| compound | case | functional | remark | log10 of the rate constant in cm³ molecule⁻¹ s⁻¹ (100 °C, high-pressure limit) | log10 of the rate constant in cm³ molecule⁻¹ s⁻¹ (200 °C, high-pressure limit) | log10 of the rate constant in cm³ molecule⁻¹ s⁻¹ (300 °C, high-pressure limit) | log10 of the rate constant in cm³ molecule⁻¹ s⁻¹ (400 °C, high-pressure limit) |
|---|---|---|---|---|---|---|---|
| protonolysis reaction MoO(CH$_{3}$O)Cl$_{3}$(g) + CH$_{3}$OH(g) → MoO(CH$_{3}$O)$_{2}$Cl$_{2}$(g) + HCl(g) | - | transition-state theory with Eckart tunneling on r²SCAN-D4//ωB97X-D3(BJ) | the same calculation in ωB97M-V missed its lab check on rates | -13.3 | -13.6 | -13.7 | -13.8 |
| gas-phase oxidative addition of H$_{2}$O at Ir(hfac)(CO)$_{2}$ to form IrH(hfac)(OH)(CO)$_{2}$ | hfac: hexafluoroacetylacetonate | transition-state theory with Eckart tunneling on PW6B95-D3(BJ)//ωB97X-D3(BJ) | the same calculation in ωB97M-V missed its lab check on rates; may be far slower at low pressure | -36.0 | -31.3 | -28.1 | -25.9 |